Calculated properties

PBEsol gives Cd2BeS3 in P3m1 a lowest optical-branch frequency at the BZ center (negative for an imaginary mode) of 33.79 cm^-1, a direction-averaged optical dielectric constant of 6.052 and a mean long-wavelength refractive index of 2.460.
r2SCAN gives Cu8SbAs3 in Amm2 (-0.5% biaxial strain in the (010) plane) a cell parameter a of 3.802 Å, a cell length b of 7.737 Å, a unit-cell edge length c of 11.81 Å, a mass per unit volume of 8.169 g/cm3, an average distance from each atom to its closest neighbor of 2.480 Å and a minimum distance from Cu to its nearest neighbors of 2.446 Å.
PBE gives TiZr2Zn in R-3m a mass per unit volume of 6.301 g/cm3, an average distance from each atom to its closest neighbor of 2.924 Å, a cell parameter a of 4.801 Å, a unit-cell edge length c of 11.71 Å and an average distance from the Zn site to its 8 nearest neighbors of 2.936 Å.
HSE06@PBE gives GeF2 (germanium difluoride) in P212121 (under uniaxial strain of +4.5% in the [001] direction) a computed band gap of 5.17 eV.
r2SCAN predicts that CaC2-type lutetium dicarbide (remark: without LO-TO splitting) has a highest-frequency Γ mode without LO–TO splitting of 1667 cm^-1.
MACE-MPA-0 (machine-learned potential) predicts that ordered RuGe0.5Si0.5 in Pmn21 (-1% (001) biaxial strain) has an energy relative to the unstrained structure of 2.986 meV atom⁻¹ and an average of the two in-plane principal stresses (tension taken as positive) of -3.373 GPa.
PET-OMAD-S+D3(BJ) (machine-learned potential) gives Hf3ZrO8 in C2/m an atomic volume of 12.3 Å³/atom.
PBE gives InAlAs2 in Pmn21 (on the lattice of GaAlAs2) (remark: without LO-TO splitting) a highest-frequency Γ mode without LO–TO splitting of 391 cm^-1.
r2SCAN gives AgScF4 in R-3m (remark: doubtful) a harmonic mean of the directional hole effective masses of 5.180 m_e.
PBE+rVV10L predicts that Zn2AsBr in R3m has an atomic volume of 25.9 Å³/atom.
PBE gives ordered Mg0.4Cd0.6S0.8Se0.2 in R3m a computed band gap of 1.55 eV.
PBEsol predicts that LuAu2B2C in I4/mmm has an electronic density of states near the Fermi level (within about 0.2 eV) of 0.225 states/eV per atom, a free-carrier plasma energy averaged over all directions of 5.057 eV, an ab-plane unscreened plasma frequency of 5.246 eV, a c-axis Drude plasma frequency of 4.656 eV, an orientationally averaged ρλ figure of merit of 15.40 10⁻¹⁶ Ω m² and a ρλ perpendicular to the c-axis of 14.02 10⁻¹⁶ Ω m².